## Al2GaInN4 (C2/m), at 8 GPa
GGA-PBEsol results
calculated VBM–CBM gap: 2.25 eV

## Bi2Sn2STe4 (R3m)
rVV10 results
bulk modulus K: 32 GPa